First-principles data

- cubic GaP, Pt at the Ga position (PtGa), charge +1, spin 1, about Cs symmetry, nucleus: P with 4 Ga at 2.36 Å, 5.95 Å from the atom with the most spin, mean of 2 alike: HSE06 hybrid DFT (remark: the ground state is unsure; the isotropic part lacks core polarization) A_iso(³¹P) 22.6 MHz, anisotropic part of the ³¹P hyperfine tensor, (A∥ − a_iso)/2 5.07 MHz
- ZB InP, vacancy on the In sublattice complexed with Si at the In position (VIn–SiIn), charge -1, spin 1/2, about C1 symmetry, nucleus: P with 4 In at 2.56 to 2.57 Å, 4.09 Å from the atom with the most spin: PBEsol on HSE06 geometries (remark: the isotropic part lacks core polarization; in a test radical the isotropic part was over 25% off the all-electron value) A_iso(³¹P) 29.0 MHz, anisotropic part of the ³¹P hyperfine tensor, (A∥ − a_iso)/2 17.3 MHz